Calculated properties

When orthorhombic AgIn (Cmcm) is calculated with GGA-PBEsol, the average volume per atom is 20 Å³ per atom.
We ran TM on trigonal In5AlN3P3 (P3m1) and found that its formation enthalpy is -0.1 eV/atom.